Simulation summary

crystal; functional; G_Hill [GPa]; Hill-averaged Young's modulus [GPa]; elastic stiffness coefficient c11 [GPa]; elastic stiffness coefficient c12 [GPa]; elastic stiffness coefficient c13 [GPa]; elastic stiffness coefficient c33 [GPa]
chalcopyrite copper aluminum ditelluride; PET-OMAD-S (machine-learned potential); 21.28; 56.70; 73.34; 47.11; 47.93; 73.74